Computed values

Q: What does rev-vdW-DF2 give for Nb3TiC2Sn2 [P3m1]?
A: The electronic DOS in a window of about ±0.4 eV centered on the Fermi energy is 0.526 states/eV per atom.

Task: estimate the DFT (PBEsol) result for the (010) Zr3Co2Ga4 surface [C2/m] (8.1 Å thick film).
Answer: electronic DOS in a window of about ±0.2 eV centered on the Fermi energy 0.834 states/eV per atom

Q: What does DFT (PBEsol) give for SrLaAgSe3 [P21/m]?
A: The calculated bandgap is 1.09 eV.

Q: What does DFT (PBEsol) give for an atomically thin sheet of Hf2TiS2Se4?
A: The electron affinity χ is 5.35 eV.